Computed values

compound	space group	system	functional	remark	result	measured
MgZr2O5	Cmcm, no. 63	(001)-oriented surface, d_slab = 15.6 Å	DFT (PBEsol)	-	mean distance to the nearest neighbour 1.986 Å; distance between the film's outermost nuclei 14.55 Å; shortest distance between two atoms 1.836 Å	-
W2SnMoS6Se2	-	2D slab	DFT (PBE)	-	density of states within about 0.4 eV of the Fermi level 0.380 states/eV per atom; energy of mixing from WMoS3Se and WSnS3Se as such sheets 121.6 meV/atom	-
Pb3S2Se	Immm, no. 71	-	DFT (PBEsol)	-	formation energy -0.6 eV/atom	-
B1 cadmium sulfide	-	-	DFT (PBEsol)	-	bulk modulus 84 GPa	CdS (greenockite, P63mc): bulk modulus = 60.7 GPa (single crystal, 298 K, adiabatic, constant electric field)
Sr3Ir2O7	Ccce	neutral H interstitial, 48-atom cell, from the pure elements	PW91	doubtful: it includes the strain energy of another functional's geometry	formation energy 0.3 eV	-
zinc-blende InP	F-43m	(110) surface, 8.3 Å film	DFT (PBE)	-	theoretical smallest direct gap 1.347 eV	bulk InP (zinc blende, F-43m): band gap = 1.34 eV (300 K)
Sb2Te2Se	-	2D slab	HSE06@PBE	doubtful	electron affinity 4.0 eV	-
zinc-blende GaN	F-43m	O substituting for N, 1 in 16	PBE+D3(BJ)	doubtful: it includes the strain energy of another functional's geometry	substitution energy -0.9 eV	-
InGa3AlP5	R3m, no. 160	(11-20)-oriented surface, d_slab = 5.9 Å	HSE06 hybrid DFT	-	theoretical band gap 1.2 eV	-
RuTi	Pm-3m	-	r2SCAN meta-GGA	-	density of states within about 0.2 eV of the Fermi level 0.228 states/eV per atom; mean Fermi velocity 7.837 10⁵ m/s	-
MgHgSeTe	R3m, no. 160	point defect I_{Te} (next to 3 Hg and 1 Mg), 1 of 8 replaced	r2SCAN meta-GGA	-	substitution energy 0.1 eV	-
PbSn	Pmma	(100) surface, 11.8 Å film	PBE+SOC	doubtful: it includes the strain energy of another functional's geometry	surface energy 0.4 J/m2	-
GeSb2STe3	-	sheet	DFT-LDA	doubtful	electron affinity 4.9 eV	-
tantalum	Im-3m, no. 229	point defect Zr_{Ta}, 1 of 32 replaced	DFT (PBEsol)	-	lattice constant a 3.286 Å; mean distance from the doped site to its 8 nearest neighbours 2.888 Å; change in volume per atom 0.581 %	-
Fe2SeTe	P-6m2, no. 187	-	PET-OMat-S (machine-learned potential)	-	formation energy 0.1 eV/atom	-
PbSnO2	P4mm, no. 99	2D slab, number of layers: 3	DFT-LDA	doubtful	electron affinity 5.5 eV	-
Al2GeSiO7	Cm, no. 8	(010)-oriented surface, d_slab = 3.9 Å	r2SCAN meta-GGA	doubtful: the cell's symmetry or starting geometry may have kept it from a lower structure	surface energy 2.4 J/m2	-
skippenite (Bi2Se2Te)	R-3m	neutral Bi-on-Se antisite, 35-atom cell	r2SCAN+D3(BJ)	-	mean outward shift of the defect site's first shell of neighbours -0.032 Å; largest shift of a host atom 0.111 Å	-
indium monoselenide	Pnnm, no. 58	(001)-oriented surface, d_slab = 10.3 Å	PBEsol+D3(BJ)	doubtful: it includes the strain energy of another functional's geometry	surface energy 0.8 J/m2	-
HfTi3O8	C222, no. 21	point defect F_{O} (site 1 of 3), 1 of 24 replaced	DFT (PBE)	doubtful	net spin moment of the cell 0.333 μB; largest spin moment on one atom 0.051 μB	-
ScTiN2	Pmmn, no. 59	point defect Zr_{Ti}, 1 of 8 replaced	DFT (PBE)	-	substitution energy 0.0 eV	-
InGaAl2N4	P3m1	Zn substituting for Ga, 1 in 4	r2SCAN meta-GGA	doubtful	net spin moment of the cell 0.250 μB; largest spin moment on one atom 0.069 μB	-
MgHg2ZnTe4	I-4, no. 82	-	DFT (PBE)	-	formation energy -0.4 eV/atom	-
Mg2AuCd	Fm-3m, no. 225	(110)-oriented surface, d_slab = 9.4 Å	PBE+D3(BJ)	-	theoretical band gap 0.0 eV	-